* a-InGaZnO₄ (cooling rate 270 K/ps), Zn atom (bonded to 4 O; 3.35 Å from the defect) at interstitial H (charge -1; as H on metal; nearest metals Zn at 1.6 Å, Ga at 2.4 Å, Ga at 2.6 Å, Zn at 3.3 Å and Zn at 3.4 Å): r2SCAN (remark: not checked against measurements; a learned potential made the glass; usually not the lowest form at this charge; includes a lasting rearrangement of the glass; without the cell's charged background, about 0.2 eV higher per unit of positive charge; with the core hole its sign may differ) initial-state ΔBE(Zn 1s) vs. the Zn mean in the defect-free film 0.19 eV, ΔEB(Zn 1s, initial state) with respect to the same site in the defect-free cell 0.17 eV